First-principles data

* clean amorphous HfO₂ after addition of HCl at 7.5 nm⁻², recoil ejection of H2O from the surface, kick along the outward normal to the group H2O as a whole, which has no covalent bonds to the surface and whose O lies 0.14 Å below the highest atom, 1.19 nm² cell at 0 K: RPBE on r²SCAN geometries (remark: not checked against measurements; a learned potential made the glass) frozen-geometry removal energy E_rem of neutral H₂O 0.42 eV
* surface obtained by adding 4.0 Cl atoms per nm² to bare Ru(0001), recoil ejection of RuCl from the surface, kick along the outward normal to the group fragment of 1 Ru and 1 Cl as a whole with ligands that it shared with its neighbours, which has 9 Ru-Ru and 2 Cl-Ru bonds to the surface and whose Ru lies 1.95 Å below the highest atom, 0.76 nm² cell at 0 K: RPBE on r²SCAN geometries (remark: the same calculation in r2SCAN missed its lab check on differences between elements' cohesive energies) frozen-atom removal energy (to take neutral fragment of 1 Ru and 1 Cl far away with every atom frozen) 7.62 eV